Computed values

DFT (LDA) gives polar Pca2₁ ZrO<sub>2</sub> containing Y on 6.25% of cation sites together with compensating O-site vacancies on 1.56% of O sites ((111) film, +1% biaxial strain, one Zr<sub>30</sub>Y<sub>2</sub>O<sub>63</sub> SQS) (remark: not checked against measurements) an a lattice parameter of 5.236 angstrom, a b of 5.052 angstrom and a c-axis length of 5.079 angstrom.
r2SCAN+rVV10 predicts that NaCl-type Al<sub>0.67</sub>Sc<sub>0.33</sub>N with magnesium substituting for 4.17% of the cations and oxygen for 4.17% of the anions (unstressed, disorder represented by a single Al<sub>30</sub>Sc<sub>16</sub>Mg<sub>2</sub>N<sub>46</sub>O<sub>2</sub> quasirandom cell) has an effective CN of Al of 5.8, an average bond length of Al of 2.065 angstrom, an effective CN of Sc of 5.9, an average bond length of Sc of 2.163 angstrom, an effective CN of Mg of 5.9 and an average bond length of Mg of 2.139 angstrom.
r2SCAN ΔSCF on r2SCAN+rVV10 geometries gives an S atom (in CH3S; bonded to C, and to Zr of the surface; accepting an H bond from O) of reacted MeSH (split into CH3S (on Zr) and H (on O)) on hydroxyl-covered monoclinic ZrO<sub>2</sub>(-111) with a bridging OH density of 4.5 × 10¹⁴ cm⁻² (at a coverage of 0.75/nm²) (remark: not checked against measurements; other products may be lower) a core-level S 2p3/2 binding-energy shift (relative to S bonded to H and C in gaseous MeSH) of -3.46 eV, an initial-state part of the S 2p3/2 shift (relative to S bonded to H and C in gaseous MeSH) of -1.26 eV and a final-state (screening) part of the S 2p3/2 shift (relative to S bonded to H and C in gaseous MeSH) of -2.20 eV.
r2SCAN on HSE06 geometries gives Cl on C's site in C (space group Fd-3m) (charge -1, spin 1, about C2v symmetry, nucleus: Cl with 4 C at 1.73 to 2.08 Å, part of the defect, 2.08 Å from the atom with the most spin) a ³⁵Cl quadrupole coupling constant of -57.6 MHz and a local spin population from Voronoi analysis of 0.354 electrons.
DFT-HSE06 predicts that an O vacancy near the interface of Al2O3 on cation-terminated In0.5Ga0.5As(001) (5.8 Å into the amorphous Al2O3 from interface 2, the lower cation-terminated (001) face of In0.5Ga0.5As against Al2O3, at a site bonded to 3 Al) (remark: one site in one model; a nearby site is lower; a lower state of another sort isn't counted; not converged with the cell's size; a lower structure may be missing; this method missed its lab check) has a U_eff (q = +1) of -0.07 eV.
rev-vdW-DF2 on r2SCAN+rVV10 geometries predicts that the reaction Si-O + NH3 → Si-NH2 + H-O of one molecule with one Si-O bond in amorphous Al2SiO5 (at one 1.57 Å bond picked for a low transition state, with the attacked Si bonded to 4 O, and the leaving O to 1 Si and 1 Al at an angle of 147° to the bond) (remark: barely checked against measurements; a learned potential made the glass; other bonds change too; probably about 0.2 eV too low, to judge by coupled cluster on molecules; the search is unsure in glasses with a metal; includes the molecule's move from another atom, where it may react more easily; the attacked bond doesn't fully break) has a reaction barrier measured from the molecule's most stable state beside the bond of 1.40 eV.
r2SCAN (VASP) predicts that interstitial potassium at a coherent (111) twin boundary in Ge (space group #227) (charge state +1) has a Bader charge on K at the most stable fault site of 0.6 e, a distance from K to its nearest Ge neighbour at the most energetically favourable site in the fault of 2.808 angstrom, a potassium Bader net charge away from the fault (bulk-like site) of 0.6 e and a shortest K–Ge bond length far from the fault of 2.696 angstrom.
rev-vdW-DF2//r2SCAN+rVV10 gives hydroxylated anatase TiO2(001), with 4.7 terminal OH per nm², after replacing 1.6 OH per nm² by F (1.28 nm² cell) (remark: a rebuilt layer, which a real surface needn't reach) a shift of the vacuum level from the unmodified surface, relative to the potential deep in the slab of 0.37 eV.
HSE06 on r2SCAN geometries predicts that an O atom (bonded to 3 In and 1 Ga; 3.71 Å from the defect) at interstitial H (charge -1; as a hydroxyl; nearest metals Zn at 2.6 Å, Ga at 2.6 Å, In at 2.8 Å, Ga at 2.9 Å and Zn at 3.3 Å) in amorphous 3:2:1 indium-gallium-zinc oxide (remark: such values missed their lab check; a learned potential made the glass; metals trap two of the electrons, and in HSE06 such forms are almost never as stable as charge +1; includes a lasting rearrangement of the glass) has a ¹⁷O quadrupolar coupling constant C_Q of -1.65 MHz.
ωB97M-V//ωB97X-D3(BJ) predicts that the gas-phase dissociation TaCl4(OCH2CF3)⁺ (rearranged) → TaCl4⁺ + OCH2CF3 (remark: not checked against measurements) has a ΔE of dissociation at 0 K of 1.25 eV.
DFT-r2SCAN gives an O atom (bonded to 1 In and 3 Zn; 3.83 Å from the defect) at interstitial H (charge +1; as a hydroxyl; nearest metals Zn at 2.2 Å, Zn at 2.3 Å, In at 2.7 Å, In at 2.8 Å and Zn at 2.9 Å) in amorphous InZnO_x (In/Zn = 1/3) (remark: not checked against measurements; a learned potential made the glass; without the cell's charged background, about 0.2 eV higher per unit of positive charge; with the core hole its sign may differ) an O 1s binding energy shift in the initial-state approximation, relative to the O mean in the pristine film of 0.16 eV and an initial-state oxygen 1s core-electron binding energy minus that of the same atom without the defect of 0.05 eV.
PBE0-D3(BJ) predicts that gaseous Si(SiH3)(OMe)3 has a Si-Si distance (centre to ligand) of 2.338 Å, a coordination bond length Si-O, central atom to ligand of 1.632 angstrom and an intrinsic atomic orbital (IAO) charge of the central Si atom of 1.45 e.
HSE06 on r2SCAN+rVV10 geometries gives zinc blende GaN doped with 4.17% Yb on the cation sites (unstressed, disorder represented by a single Ga<sub>46</sub>Yb<sub>2</sub>N<sub>48</sub> quasirandom cell) (remark: not checked against measurements; 4f levels left out) a VBM relative to wurtzite, aligned at the anions of 0.01 eV and a ΔCBM vs. wurtzite, anion alignment of -0.18 eV.
LC-ωPBE-D3(BJ)/SMD//B3LYP-D4 gives the aqueous reaction HCl + Zr(OH)3(NHZr(OH)3) → Zr(OH)3(NH2) + ZrCl(OH)3 (undissociated molecules at 1 mol/L in pure water, no explicit solvent) (remark: checked against only a few measurements) a ΔG of reaction (25 °C) of -113.2 kJ mol⁻¹.
ωB97M-V//ωB97X-D3(BJ) gives the homogeneous gas-phase silylation step SiCl<sub>4</sub> + SiHCl<sub>3</sub> → Si<sub>2</sub>Cl<sub>6</sub> + HCl an Eckart transmission coefficient for the highest-energy transition state at 100 °C of 2.3, an Eckart transmission coefficient for the highest-energy transition state at 200 °C of 1.6, an Eckart transmission coefficient for the highest-energy transition state at 300 °C of 1.4 and an Eckart transmission coefficient for the highest-energy transition state at 400 °C of 1.3.
ωB97M-V//ωB97X-D3(BJ) predicts that gaseous Mo(NtBu)F⁺ (cation of: (tert-butylimido)fluoromolybdenum) has a ground state multiplicity M of 3.